## BiRh3S6 in C2/m
r2SCAN+rVV10 results
net moment: 0.00 μB/atom

## monoclinic LuTiO$_3$ in Cc
r2SCAN+U results
net moment: 0.00 μB/atom

## rhombohedral Bi$_4$Fe$_2$O$_9$ in R3
r2SCAN+rVV10 results
net moment: 0.00 μB/atom

## rhombohedral Ca$_3$N$_2$ in R$\bar{3}$m
r2SCAN results
net moment: 0.00 μB/atom

## orthorhombic Gd$_2$TiO$_5$
r2SCAN results
remark: the magnetic order is undecided
net moment: 0.00 μB/atom

## orthorhombic CaYFe$_2$Ge$_2$Si$_2$ in Amm2
r2SCAN results
net moment: 0.00 μB/atom

## trigonal Sn$_2$O$_4$Se in P$\bar{3}$m1
r2SCAN+rVV10 results
remark: the magnetic order is undecided
net moment: 0.07 μB/atom

## orthorhombic CuMnVSe$_4$ in I222
r2SCAN+rVV10 results
net moment: 0.00 μB/atom

## triclinic HgWI$_6$ in P$\bar{1}$
r2SCAN+rVV10 results
net moment: 0.00 μB/atom

## ZnRh2SiS6 in Cm
r2SCAN+rVV10 results
net moment: 0.00 μB/atom

## orthorhombic MnCo$_4$Al$_3$ in Pmmm
r2SCAN results
remark: the magnetic order is undecided
net moment: 0.58 μB/atom

## AlZrMoS5 in R3m
r2SCAN+rVV10 results
remark: the magnetic order is undecided
net moment: 0.03 μB/atom